First-principles data

According to DFT (PBEsol), the (100) surface of Cu8Al3 (C2/m) (4.0 Å film) (remark: doubtful) has a density of states within about 0.2 eV of the Fermi level of 0.425 states/eV per atom.

At the DFT-LDA level, a CrHf<sub>2</sub>Si<sub>2</sub>(100) slab (P4/mbm, No. 127) (16.0 Å thick) shows a density of states within about 0.2 eV of the Fermi level of 0.584 states/eV per atom, a spin polarisation near the Fermi level of -17.07 % and a largest spin moment on one atom of 2.198 μB.

According to r2SCAN meta-GGA, Fe<sub>3</sub>W (Pm-3m, No. 221) has a density of states within about 0.2 eV of the Fermi level of 0.569 states/eV per atom, a mean Fermi velocity of 3.581 10⁵ m/s, a spin polarisation near the Fermi level of -67.64 % and a largest spin moment on one atom of 1.611 μB.

According to HSEsol, Co<sub>6</sub>NiPd (P3m1, No. 156) (remark: doubtful: the run may have ended in a false, metastable or unconverged electronic or spin state) has a density of states within about 0.2 eV of the Fermi level of 0.336 states/eV per atom, a spin polarisation near the Fermi level of -39.30 % and a largest spin moment on one atom of 2.153 μB.

At the BEEF-vdW level, S<sub>2</sub>Se<sub>2</sub>Y<sub>3</sub> (C2/m, No. 12) shows a density of states within about 0.2 eV of the Fermi level of 0.266 states/eV per atom.

According to DFT (PBEsol), an As<sub>2</sub>GaNi<sub>7</sub>(100) slab (I4/mmm, No. 139) (5.4 Å thick) (remark: doubtful: the cells may differ in a second way, such as a distortion that only some of them made, so their differences needn't come from the stated change) has a density of states within about 0.2 eV of the Fermi level of 0.747 states/eV per atom.

According to HSE06 hybrid DFT, the (11-20) surface of TiVMo2N4 (P3m1) (7.0 Å film) has a density of states within about 0.2 eV of the Fermi level of 0.256 states/eV per atom.

At the DFT (PBEsol) level, GeIrMgRu (F-43m, No. 216) shows a density of states within about 0.2 eV of the Fermi level of 0.404 states/eV per atom, a mean Fermi velocity of 6.300 10⁵ m/s, a shear modulus (Hill average) of 96.37 GPa, a Young's modulus (Hill average) of 250.8 GPa, an elastic constant C11 of 346.5 GPa and an elastic constant C12 of 142.0 GPa.

At the r2SCAN+D3(BJ) level, a sheet of NiI3 (R-3) (2 layers) (remark: doubtful: the cells may differ in a second way, such as a distortion that only some of them made, so their differences needn't come from the stated change) shows a density of states within about 0.2 eV of the Fermi level of 0.742 states/eV per atom.

At the HSE06 hybrid DFT level, the (101) surface of V5RhPt4 (P4/mmm) (10.6 Å film) shows a density of states within about 0.2 eV of the Fermi level of 0.587 states/eV per atom.

According to DFT-LDA, a CuTa<sub>5</sub>W<sub>4</sub>(110) slab (P4/mmm, No. 123) (4.5 Å thick) has a density of states within about 0.2 eV of the Fermi level of 1.103 states/eV per atom.

At the r2SCAN+D3(BJ) level, a 2D form of AlNi<sub>5</sub>Se<sub>2</sub> (I4/mmm, No. 139) (2L) shows a density of states within about 0.2 eV of the Fermi level of 0.448 states/eV per atom.

According to r2SCAN+SOC, the (10-10) surface of Zr2MoB6 (P6/mmm) (13.9 Å film) has a density of states within about 0.2 eV of the Fermi level of 0.366 states/eV per atom.

At the r2SCAN meta-GGA level, a MnP-type GePt(110) slab (Pnma, No. 62) (4.7 Å thick) shows a density of states within about 0.2 eV of the Fermi level of 0.384 states/eV per atom.

According to DFT-LDA, CaAg2Sn (Pmmn) has a density of states within about 0.2 eV of the Fermi level of 0.249 states/eV per atom.

At the r2SCAN meta-GGA level, the (100) surface of Sr3BiS4 (I4/mmm) (9.0 Å film) shows a density of states within about 0.2 eV of the Fermi level of 0.111 states/eV per atom.

According to DFT (PBEsol), MgSc2Ni (P4/mmm) has a density of states within about 0.2 eV of the Fermi level of 0.755 states/eV per atom, a mean Fermi velocity of 3.426 10⁵ m/s, a shear modulus (Hill average) of 28.17 GPa, a Young's modulus (Hill average) of 73.79 GPa, an elastic constant C11 of 122.8 GPa and an elastic constant C12 of 52.05 GPa.

According to BLYP, a (10-10) film of PtAg5 (about 13 Å thick ({11-20} on the underlying hexagonal axes), with Cu for the outermost Ag) has a density of states within about 0.2 eV of the Fermi level of 0.300 states/eV per atom.

According to DFT (PBEsol), a (010)-oriented film of C<sub>6</sub>Hf<sub>5</sub>Ta (thickness ≈ 15 Å, indexed as {110} in the underlying cubic cell) has a density of states within about 0.2 eV of the Fermi level of 0.287 states/eV per atom.

According to optPBE-vdW, a BaCa<sub>2</sub>Mg(110) slab (P4mm, No. 99) (8.7 Å thick) (remark: doubtful) has a density of states within about 0.2 eV of the Fermi level of 1.427 states/eV per atom.

At the r2SCAN meta-GGA level, a MgPdSi<sub>2</sub>Sr(100) slab (I-4m2, No. 119) (8.5 Å thick) (remark: doubtful) shows a density of states within about 0.2 eV of the Fermi level of 0.427 states/eV per atom.

According to r2SCAN meta-GGA, the (101) surface of Nb2Rh (I4/mcm) (4.0 Å film) has a density of states within about 0.2 eV of the Fermi level of 1.101 states/eV per atom.

According to HSE06 hybrid DFT, a (10-10)-oriented film of Bi<sub>2</sub>La<sub>3</sub>Se (approximately 12 Å thick, indexed in the unit cell of the ordered structure) has a density of states within about 0.2 eV of the Fermi level of 0.498 states/eV per atom.

According to HISS+SOC, AuGeLa<sub>2</sub> (Fm-3m, No. 225) has a density of states within about 0.2 eV of the Fermi level of 0.990 states/eV per atom and a mean Fermi velocity of 2.830 10⁵ m/s.

At the r2SCAN meta-GGA level, the (001) surface of VCr2 (I4/mmm) (8.6 Å film) (remark: doubtful) shows a density of states within about 0.2 eV of the Fermi level of 0.625 states/eV per atom, a spin polarisation near the Fermi level of 3.28 % and a largest spin moment on one atom of 2.970 μB.

At the HSE06 hybrid DFT level, an AlMg<sub>3</sub>Pt<sub>2</sub>Y<sub>3</sub>(10-10) slab (P-62m, No. 189) (6.4 Å thick) (remark: doubtful) shows a density of states within about 0.2 eV of the Fermi level of 0.553 states/eV per atom.

At the DFT-LDA level, a (0001) film of V (about 11 Å thick, with Nb for the outermost V) shows a density of states within about 0.2 eV of the Fermi level of 1.589 states/eV per atom.

At the DFT (PBEsol) level, an AuRh<sub>2</sub>Y<sub>4</sub>(10-11) slab (R-3m, No. 166) (8.2 Å thick) shows a density of states within about 0.2 eV of the Fermi level of 0.930 states/eV per atom.

At the OFR2 level, NbAu2 (I4/mmm) (remark: doubtful) shows a density of states within about 0.2 eV of the Fermi level of 0.601 states/eV per atom and a mean Fermi velocity of 6.992 10⁵ m/s.

According to r2SCAN meta-GGA, the (11-20) surface of Ba2Pd6GaAl (R-3) (6.6 Å film) has a density of states within about 0.2 eV of the Fermi level of 0.438 states/eV per atom.

At the mBEEF level, a Cu<sub>2</sub>Nb(11-20) slab (P6/mmm, No. 191) (10.6 Å thick) shows a density of states within about 0.2 eV of the Fermi level of 0.723 states/eV per atom.

According to DFT (PBEsol), the (010) surface of HfTa5Mn6 (Cmmm) (6.5 Å film) has a density of states within about 0.2 eV of the Fermi level of 1.062 states/eV per atom, a spin polarisation near the Fermi level of -32.78 % and a largest spin moment on one atom of 1.545 μB.